Calculated properties

Compound & Functional & Remark & Surface reaction energy ΔE, each adsorbate in its own cell [eV] \\
\hline
decomposition of surface-bound Ir(cyclo-C(CH$_{2}$)CHCHCHCH) to adsorbed Ir and adsorbed cyclo-C(CH$_{2}$)CHCHCHCH on iridium (100) & optB88-vdW//rev-vdW-DF2 & this method puts whole depositions too far uphill; an adsorbate's ring lies on the surface, and has nearly left its metal & -0.03 \\